Crystal & Symmetry & Case & Theory & Remark & Surface energy [J/m²] \\
\hline
HfTaAlC (hafnium tantalum aluminum carbide) & P63mc & (10-11) slab & r2SCAN & - & 2.33 \\
SnTe2 & I4/mcm & (201) surface & r2SCAN+rVV10 & - & 0.31 \\
SrIr2Ge2 (strontium iridium germanide) & I4/mmm & (1 0 4) slab & PBEsol & - & 1.29 \\
Y2ZrN3 & P-3m1 & (10-12) surface & r2SCAN & - & 1.27 \\
Ti5Ge4 (titanium germanide) & P21/c & (1 0 0) slab & r2SCAN & - & 1.61 \\
Pt3CuAs8 & R-3 & (10-11) surface & r2SCAN+rVV10 & - & 1.19 \\
NbMoB (niobium molybdenum boride) & Cmcm & (1 5 1) slab & r2SCAN & - & 3.19 \\
Mg3IrO6 (magnesium iridium oxide) & R-3 & (01-12) slab & r2SCAN & - & 1.24 \\
NbMn2 & P63/mmc & (11-20) surface & r2SCAN & - & 2.18 \\
intermetallic BaAg2In2(1 0 2) slab & Pnma & - & r2SCAN & - & 0.71 \\
zinc blende gallium bismide(3 3 1) slab & F-43m & - & r2SCAN+rVV10 & - & 0.63 \\
PdSb2 & Pa-3 & (210) surface & r2SCAN & - & 0.81 \\
intermetallic Pd13Al2(1 0 0) slab & C2/m & - & r2SCAN & - & 1.68 \\
Pb4Sn11TaTe16 (lead tin tantalum telluride) & Cm & (2 0 -1) slab & r2SCAN+rVV10 & - & 0.33 \\
BaPbP & P4/nmm & (001) surface & r2SCAN & - & 0.36 \\
ReO2F3 (rhenium dioxytrifluoride) & Cmce & (1 0 0) slab & r2SCAN+rVV10 & - & 0.14 \\
intermetallic W31Ag(3 3 1) slab & Fm-3m & - & r2SCAN & - & 3.59 \\
ordered CuGa0.0625Al0.9375SeS(0 2 1) slab & C2 & - & r2SCAN & - & 0.59 \\
Ta3Mo & Immm & (001) surface & r2SCAN & - & 2.82 \\
Hg2CuBSe4(1 0 2) slab & I-4 & - & r2SCAN+rVV10 & - & 0.39 \\
MgTa2O6 (magnesium ditantalate) & P321 & (11-20) slab & r2SCAN & may be polar & 1.57 \\
intermetallic BaCuSn2(1 3 1) slab & Cmcm & - & r2SCAN & - & 0.58 \\
ordered Mg0.4Cd0.2Zn0.4Se(0 0 1) slab & I-4m2 & - & r2SCAN+rVV10 & - & 0.63 \\
CdMo6Se8 (cadmium molybdenum selenide) & R-3 & (21-31) slab & r2SCAN & perhaps lowered by a distortion & 0.40 \\
BiAl2S4 (bismuth aluminum sulfide) & P4/nnc & (1 0 0) slab & r2SCAN+rVV10 & - & 0.39 \\
NiCaGe2O6(2 2 -1) slab & C2/c & - & r2SCAN & - & 1.06 \\
ZrAl3-type Pd3Mn(1 1 6) slab & - & - & r2SCAN & - & 1.66 \\
Y3In5 & Cmcm & (001) surface & r2SCAN & - & 1.03 \\
AgLa3GeS7(20-21) slab & P63 & - & r2SCAN & - & 0.70 \\
intermetallic CrMnPt6(1 1 1) slab & P4/mmm & - & r2SCAN & - & 1.98 \\
intermetallic NaInSn2(0 1 1) slab & P212121 & - & r2SCAN & - & 0.51 \\
intermetallic Mg6Cu2In(11-21) slab & P-62m & - & r2SCAN & - & 0.61 \\